Computed values

DFT-PBEsol predicts that orthorhombic disodium trisulfide [#36] has a lattice constant a of 6.822 Å, a lattice constant b of 9.013 Å, a lattice constant c of 6.675 Å, a density of 2.301 g/cm³, a mean distance to the nearest neighbour of 2.416 Å and a mean distance from Na to its 8 nearest neighbours of 2.990 Å.
DFT-PBE gives Sn-site As (site 1 of 2) in orthorhombic Ag<sub>11</sub>CuSn<sub>4</sub> [#42] (1 in every 8 substituted) a lattice constant a of 9.549 Å, a lattice constant b of 12.00 Å, a lattice constant c of 10.57 Å, a mean distance from the doped site to its 12 nearest neighbours of 2.978 Å and a change in volume per atom of -0.785 %.
DFT-PBE predicts that Si-site B (site 4 of 7) in monoclinic ordered Sn<sub>0.2</sub>Ge<sub>0.1</sub>Si<sub>0.7</sub> [#8] (x_B = 3.57%) has a lattice constant a of 20.86 Å, a lattice constant b of 3.986 Å, a lattice constant c of 5.713 Å, a mean distance from the doped site to its 4 nearest neighbours of 2.186 Å and a change in volume per atom of -2.369 %.
r2SCAN+D3(BJ) gives orthorhombic NbMoSe<sub>4</sub> [#51] a lattice constant a of 12.84 Å, a lattice constant b of 3.385 Å and a lattice constant c of 5.866 Å.
DFT-PBEsol predicts that tetragonal ordered In<sub>0.5</sub>Ga<sub>0.25</sub>Al<sub>0.25</sub>N [#82] has a lattice constant a of 4.733 Å and a lattice constant c of 9.275 Å.
DFT-PBEsol predicts that Sn substituting for Al (site 2 of 2) in GaAlAs2 [P3m1] (1 in 8) has a lattice constant a of 4.038 Å, a lattice constant c of 13.18 Å, a mean distance from the doped site to its 4 nearest neighbours of 2.636 Å and a change in volume per atom of 2.053 %.
DFT-PBEsol gives Cd2Zn2S3Se [P3m1] a lattice constant a of 3.995 Å and a lattice constant c of 13.18 Å.
DFT-PBE gives Si2CGe [R3m] a lattice constant a of 3.424 Å, a lattice constant c of 18.12 Å, a density of 3.814 g/cm³, a mean distance to the nearest neighbour of 2.047 Å and a shortest distance between two atoms of 1.917 Å.
DFT-PBEsol predicts that hexagonal EuIn<sub>2</sub>As<sub>2</sub> [#194] has a lattice constant a of 4.210 Å and a lattice constant c of 17.51 Å. Measurements on it find a = 4.205, c = 17.887 Å (hexagonal).
DFT-PBE predicts that a (001) slab of manganese monophosphide (roughly 9 angstroms thick) has a lattice constant a of 3.171 Å, a lattice constant b of 5.199 Å, a mean distance to the nearest neighbour of 2.275 Å and a height between the outermost atoms of 7.982 Å.
DFT-r2SCAN gives P-site Se in hexagonal SrCuP [#194] (1 in every 8 substituted) a lattice constant a of 4.103 Å, a lattice constant c of 8.640 Å, a mean distance from the doped site to its 3 nearest neighbours of 2.565 Å and a change in volume per atom of 1.322 %.
DFT-PBEsol gives La substituting for Mg (site 1 of 2) in MgZn2O3 [Cm] (1 in 6) a lattice constant a of 11.87 Å, a lattice constant b of 3.318 Å, a lattice constant c of 7.720 Å, a mean distance from the doped site to its 4 nearest neighbours of 2.260 Å and a change in volume per atom of 4.264 %.